We ran r²SCAN+rVV10 on O3 adsorbed on single-layer WS2 without a substrate (molecular adsorption, coverage 0.72 nm⁻²) and found that its shortest adsorbate-surface O(ads)···S(surf) contact (non-bonded) is 3.00 angstrom and its largest O-O bond length change upon adsorption is 0.011 angstrom. We ran r²SCAN+rVV10 on N2O adsorbed on single-layer MoS2 without a substrate (molecular adsorption, coverage 0.72 nm⁻²) and found that its shortest adsorbate-surface O(ads)···S(surf) contact (non-bonded) is 3.39 angstrom, its largest Δd(N-O) on adsorption is 0.001 angstrom and its largest N-N bond length change upon adsorption is 0.000 angstrom.